transition-state theory on RPBE with r²SCAN+rVV10's prefactor predicts that one adsorbed V atom on an Cu(110) substrate (remark: the same calculation in r2SCAN+rVV10 missed its lab check on barriers; the adatom is metastable, as it's lower once it enters or rearranges the surface; the prefactor is assumed, and may be tenfold off) has a rate per path of exchange with a surface atom (25 °C) of 7.3e+08 s⁻¹, a rate per path of exchange with a surface atom (100 °C) of 3.7e+09 s⁻¹, a rate per path of exchange with a surface atom (250 °C) of 2.3e+10 s⁻¹ and a rate per path of exchange with a surface atom (400 °C) of 6.5e+10 s⁻¹.
binary-encounter-Bethe (BEB) theory on G0W0 levels//ωB97X-D3(BJ) gives gaseous GeMe2I (name: iododimethylgermanium) (remark: not checked against measurements) a total electron-impact ionization cross section at 50 eV of 16.0 Å², a total electron-impact ionization cross section at 70 eV of 16.0 Å², a total electron-impact ionization cross section at 100 eV of 14.8 Å², a total electron-impact ionization cross section at 200 eV of 11.0 Å², a total electron-impact ionization cross section at 500 eV of 6.09 Å² and a total electron-impact ionization cross section at 1000 eV of 3.61 Å².
rev-vdW-DF2//r²SCAN+rVV10 predicts that partially Cl-substituted Ge(111):H (one H per top Ge atom, 4.8 H nm⁻² exchanged for Cl) (lateral cell area of 1.25 nm²) (remark: r2SCAN+rVV10 missed its lab check on level shifts) has a shift of the vacuum level from the unmodified surface (against the potential deep in the slab) of 1.29 eV.
r2SCAN gives In2O3 (Ia-3) with As on 3.12% of the In sites (9.5×10²⁰ cm⁻³) (periodic array of neutral dopants, site beside 6 O, at the undoped r2SCAN lattice, second-lowest competing form, moved to the site beside 6 O, site symmetry -3) (remark: not checked against measurements) an energy relative to the preferred form with site symmetry 1 of 0.09 eV, a mean nearest-neighbor distance of As of 2.145 Å and a displacement of As from the lattice site of 0.00 Å.
r²SCAN+rVV10 gives the reaction La-O + HCl → La-Cl + H-O of one molecule with one La-O bond in amorphous-phase La2Si2O7 (for a single typical 2.46 Å bond, target La 6-fold coordinated by O, leaving O attached to 1 Si and 2 La at 120° and 132° to the bond) (remark: this method missed its lab check on reaction energies; a learned potential made the glass; other bonds change too; the search is unsure in glasses with a metal; the molecule falls apart with no barrier) a free energy of reaction (each gas at 1 bar, 25 °C) of 0.45 eV, a free energy of reaction (each gas at 1 bar, 400 °C) of 1.04 eV and a free energy of reaction (each gas at 1 bar, 900 °C) of 1.80 eV.
r2SCAN predicts that interstitial H in amorphous In-W oxide (In:W = 14:1) (charge +1, as a hydroxyl whose O is bonded to In at 2.23 Å, W at 2.24 Å, In at 2.30 Å, with the next O 1.53 Å from H) (remark: a learned potential made the glass; this method's wavenumbers just missed their lab check) has a harmonic O-H stretch wavenumber of 2889 cm-1, a O-H bond length of 1.004 Å and a Bader charge of H of 0.60 e.
ωB97M-V//ωB97X-D3(BJ) gives the reactant complex for oxidative addition of H2S to Ir(acac)(CO) in the gas phase, giving IrH(acac)(SH)(CO) (singlet; acac: acetylacetonate) (remark: not checked against measurements) an enthalpy at 298 K relative to the separated reactants of -175.9 kJ/mol.
PBEsol on rescaled r²SCAN geometries predicts that S at a vacancy trap on the V sublattice of VSi2 [P6222, #180] (remark: not checked against measurements) has a log10 of the vacancies per host atom needed to trap half of the S (100 °C) of -52.9, a log10 of the vacancies per host atom needed to trap half of the S (400 °C) of -29.9 and a log10 of the vacancies per host atom needed to trap half of the S (800 °C) of -19.2.